1. SnS0.9Te0.1 in Pnma, random alloy: DFT-HSE06 energy gap to the conduction band edge at the Γ point 1.37 eV
2. BaSb₂ in P2₁/m, no. 11: r2SCAN with spin–orbit coupling (remark: The undoped crystal's own electrons and holes change the coefficient by 10 μV/K or more up to 10²⁰ per cm³ at 300 K, up to 10²⁰ at 600 K and up to 10²⁰ at 900 K, and the second set's often at heavier doping and lower temperature too. Those values, of which some even have their sign reversed, hang on the overlap, and on giving electrons and holes the same relaxation time. r2SCAN can close a real gap) Seebeck coefficient at zero doping and 300 K with 1/τ(E) ∝ DOS(E) 12 uV/K
3. EuHg2 in P6/mmm: r2SCAN+U ΘCW 40 K [experiment: Curie-Weiss temperature = 29 K (AlB2 type)]
4. InVMo2O8 in P-3m1: r2SCAN with spin–orbit coupling magnetocrystalline anisotropy constant -0.11 MJ/m³, magnetocrystalline anisotropy energy -0.14 meV per magnetic atom